Simulation summary

We ran HSE06 on C_Si near the nitrided SiO<sub>2</sub>/4H-SiC(11-20) heterointerface (0.9 Å into the 4H-SiC from interface 1, at a site bonded to 1 C + 2 N + 1 O) (remark: one site in one model; one charge is only metastable; this method missed its lab check) and found that its thermodynamic charge-state transition energy (+2/+1) measured from the valence band top of 4H-SiC is -0.43 eV, its thermodynamic charge-transition level ε(+2/+1) below the conduction-band minimum of 4H-SiC is 3.56 eV, its (+2/+1) charge transition level above the a-SiO<sub>2</sub> VBM is 2.11 eV, its conduction band minimum of amorphous SiO<sub>2</sub> minus the (+2/+1) charge transition level is 5.37 eV, its thermodynamic charge-state transition energy (0/-1) measured from the valence band top of 4H-SiC is 3.42 eV and its thermodynamic charge-transition level ε(0/-1) below the conduction-band minimum of 4H-SiC is -0.28 eV.